Computed values

When Sr2LaScO5 (C2/m, No. 12) is calculated with r²SCAN, the density is 5.19 g/cm³, the energy above competing phases is 64 meV/atom and the cohesive energy is 6.25 eV/atom.
We ran r2SCAN+rVV10 on Cu2SnPS4F (P21/c, No. 14) and found that its density is 4.15 g/cm³, its energy above competing phases is 52 meV/atom and its cohesive energy is 3.86 eV/atom.
When Ca4Zn2NiO2S5 (C2/m, No. 12) is calculated with r²SCAN, the density is 3.40 g/cm³, the energy above competing phases is 176 meV/atom, the cohesive energy is 4.40 eV/atom and the states at Fermi level is 0.24 per eV per atom.
When Mn3SnB (Pm-3m, No. 221) is calculated with r²SCAN, the density is 6.75 g/cm³, the cohesive energy is 3.95 eV/atom and the states at Fermi level is 0.48 per eV per atom.
We ran r²SCAN on Ti3VRu8Ge3Si (Pm-3m) and found that its density is 9.58 g/cm³, its energy above competing phases is 7 meV/atom, its cohesive energy is 6.06 eV/atom and its states at Fermi level is 0.15 per eV per atom.
We ran r2SCAN+rVV10 on GaSn2Sb (Pmm2, No. 25) and found that its density is 5.62 g/cm³, its energy above competing phases is 41 meV/atom, its cohesive energy is 3.25 eV/atom and its states at Fermi level is 0.01 per eV per atom.
When MnTlAs (P4/nmm, No. 129) is calculated with r²SCAN, the density is 7.55 g/cm³, the cohesive energy is 3.03 eV/atom and the states at Fermi level is 0.057 per eV per atom.
We ran r2SCAN+rVV10 on Li4MnTe3 (P-3m1, No. 164) and found that its density is 3.93 g/cm³, its energy above competing phases is 35 meV/atom and its cohesive energy is 3.17 eV/atom.
We ran r²SCAN on W3Ge2 (P63/mmc, No. 194) and found that its density is 14.70 g/cm³, its energy above competing phases is 299 meV/atom, its cohesive energy is 6.03 eV/atom and its states at Fermi level is 0.36 per eV per atom.
Experimentally, AlF3 (R-3c) has a cohesive energy of 2067.5 kJ/mol (298.15 K, enthalpy of atomisation at 298 K). Experimentally, AlF3 (trigonal, R-3c) has a density of 3.1 g/cm³. We ran r²SCAN on AlF3 (P42/mnm, No. 136) and found that its density is 3.38 g/cm³, its energy above competing phases is 55 meV/atom and its cohesive energy is 5.37 eV/atom.
When CuMoO3 (P-1, No. 2) is calculated with r²SCAN, the density is 5.21 g/cm³, the energy above competing phases is 89 meV/atom and the cohesive energy is 5.18 eV/atom.
We ran r2SCAN+rVV10 on Cs3Sb2Br6Cl3 (P-3m1, No. 164) and found that its density is 4.19 g/cm³, its energy above competing phases is -3 meV/atom and its cohesive energy is 2.96 eV/atom.
When NiCoIr2O6 (Pmn21, No. 31) is calculated with r2SCAN+U, the density is 9.77 g/cm³, the energy above competing phases is 62 meV/atom and the states at Fermi level is 0.29 per eV per atom.
We ran r²SCAN on HfInGa2 (P2/m, No. 10) and found that its density is 9.14 g/cm³, its energy above competing phases is 28 meV/atom, its cohesive energy is 3.96 eV/atom and its states at Fermi level is 0.27 per eV per atom.
We ran r²SCAN on YAuF6 (I4/m, No. 87) and found that its density is 5.96 g/cm³, its energy above competing phases is 27 meV/atom and its cohesive energy is 4.41 eV/atom.
We ran r²SCAN on Co5Ga6 (Immm, No. 71) and found that its density is 8.68 g/cm³, its energy above competing phases is 11 meV/atom, its cohesive energy is 3.88 eV/atom and its states at Fermi level is 0.40 per eV per atom.
We ran r²SCAN on Mn4NiSi5 (P212121, No. 19) and found that its density is 6.02 g/cm³, its cohesive energy is 4.43 eV/atom and its states at Fermi level is 0.409 per eV per atom.
We ran r2SCAN+rVV10 on NdPd2Sb (P21/c) (no spin) and found that its density is 9.43 g/cm³ and its states at Fermi level is 0.171 per eV per atom.
We ran r²SCAN on Hf2TiN4 (Pnma, No. 62) and found that its density is 9.87 g/cm³, its energy above competing phases is 40 meV/atom and its cohesive energy is 7.00 eV/atom.
When YScO2(O2) (Cm, No. 8) is calculated with r²SCAN, the density is 4.67 g/cm³, the energy above competing phases is 76 meV/atom and the cohesive energy is 6.40 eV/atom.
When LiCuO2 (C2/m, No. 12) is calculated with r2SCAN+U, the density is 4.59 g/cm³ and the energy above competing phases is 17 meV/atom.
When Sc3N (I4/mmm, No. 139) is calculated with r²SCAN, the density is 3.41 g/cm³, the energy above competing phases is 55 meV/atom, the cohesive energy is 5.26 eV/atom and the states at Fermi level is 0.52 per eV per atom.
When CoZn2In (P-421m, No. 113) is calculated with r²SCAN, the density is 7.50 g/cm³, the energy above competing phases is 43 meV/atom, the cohesive energy is 2.53 eV/atom and the states at Fermi level is 0.17 per eV per atom.
We ran GGA-PBEsol on Ca6GaGeN2 (Fm-3m, No. 225) and found that its density is 3.12 g/cm³, its energy above competing phases is 33 meV/atom and its states at Fermi level is 0.28 per eV per atom.